Simulation summary

tetragonal Cu8O7 (I-4m2) / r²SCAN / rigidity modulus 23.1 GPa / modulus of elasticity 65.7 GPa / ν 0.42 / crystal density 6.16 g/cm^3 / inverse volume compressibility 132 GPa / universal anisotropy 10